an isolated pair of neutral V and Xe atoms, lowest electronic state found, relative to the separate atoms | scalar-relativistic Hartree-Fock (remark: not checked against measurements) | energy relative to the separated atoms at R = 0.3 Å: 7912.8 eV | energy relative to the separated atoms at R = 0.35 Å: 5356.8 eV | energy relative to the separated atoms at R = 0.4 Å: 3779.8 eV | energy relative to the separated atoms at R = 0.45 Å: 2750.0 eV | energy relative to the separated atoms at R = 0.5 Å: 2017.0 eV | energy relative to the separated atoms at R = 0.6 Å: 1107.4 eV
reaction Ir(MeCp)(chd)* → Ir(cyclo[C(CH2)CHCHCHCH])(chd)* + H* on Ir(111) precovered with 3.7 NH per nm², 1.61 nm² cell, chd: 1,3-cyclohexadiene | rev-vdW-DF2 (remark: the search may have missed a lower arrangement of the layer) | transition-state C–H bond length for the bond being broken: 1.46 Å | rigid-slab imaginary frequency at the first-order saddle point, given as a positive number: 911 cm⁻¹ | net Bader charge of the adsorbate at the transition state: 0.07 e | ZPVE correction to the forward barrier height: -0.14 eV
Ru interstitial in a-Zn₂SiO₄, total charge +1, EF halfway between the band edges, sample mean over cells with the metal at each cell's lowest-energy site | r2SCAN+rVV10 on r2SCAN geometries (remark: not checked against measurements; a learned potential made the glass) | insertion energy relative to bulk Ru: 2.10 eV | E_sol (ref. free Ru atom): -4.57 eV
amorphous InGaZnO4, O atom (bonded to 1 In, 1 Ga and 1 Zn; 3.04 Å from the defect) at interstitial H (charge -1; as H on metal; nearest metals Zn at 1.7 Å, In at 1.9 Å, Zn at 2.6 Å, Zn at 3.4 Å and Ga at 3.4 Å) | DFT-r2SCAN (remark: not checked against measurements; a learned potential made the glass; usually not the lowest form at this charge; without the cell's charged background, about 0.2 eV higher per unit of positive charge; with the core hole its sign may differ) | initial-state O 1s core-level shift (CLS) from the mean O binding energy in the defect-free film: -0.20 eV | O 1s BE shift (initial state only, same atom, defective minus pristine): 0.03 eV
bare W(110) slab, (cyclopentadienyl)tris(dimethylamido)hafnium adsorbed on a full inhibitor layer of ethanol (bound by EtOH → C2H5O* + ½ H2; 6.7 per nm²), less one molecule per cell,, lateral cell area: 1.48 nm² | transition-state theory on optB88-vdW//r2SCAN+rVV10 (remark: not checked against measurements; its electronic state is in doubt; the reference layer relaxed to a lower form; with estimated vibrations) | activation energy of non-dissociative desorption at 250 °C (Arrhenius): 0.88 eV | common logarithm of k_des in s⁻¹ for the molecularly adsorbed species leaving intact at 150 °C: 8.6 | common logarithm of k_des in s⁻¹ for the molecularly adsorbed species leaving intact at 250 °C: 10.6 | common logarithm of k_des in s⁻¹ for the molecularly adsorbed species leaving intact at 350 °C: 12.0
zinc-blende gallium arsenide, La_{Ga} center, 1×10²⁰ cm⁻³ neutral defects, La displaced from the lattice site after relaxation | PBEsol (partly with r2SCAN force constants) + T-matrix and Boltzmann transport (remark: the same calculation in r2SCAN missed its lab check; from a small supercell, whose images affect the defect strongly) | lattice thermal conductivity at 300 K with a boundary scattering length of 20 nm: 4.11 W/mK | lattice thermal conductivity at 300 K with a boundary scattering length of 100 nm: 6.80 W/mK | lattice thermal conductivity at 300 K with a boundary scattering length of 1000 nm: 10.3 W/mK
SiF₂I₂_ad → SiF₂I_ad + I_ad on δ-Ni₂Si (100) (Ni-terminated, axes b < a < c) | rev-vdW-DF2 | transition-state Si–I bond length for the bond being broken: 2.49 Å | rigid-slab imaginary frequency at the first-order saddle point, given as a positive number: 72 cm⁻¹ | net Bader charge of the adsorbate at the transition state: 0.04 e | ZPVE correction to the forward barrier height: -0.01 eV
α-PbO₂-type TiO₂ with 2 Lu substituted for Ti and 1 O vacancy per 8 formula units, lowest-energy config. found, stress σ = 0 | DFT-PBEsol (remark: the same calculation in r2SCAN+rVV10 missed its lab check; the α-PbO2-type cell is probably only metastable; the α-PbO2-type cell is partly reconstructed; these methods wrongly put other TiO2 phases below rutile; the α-PbO2-type cell's phonons weren't tested) | E − E_rutile: -50.4 meV per formula unit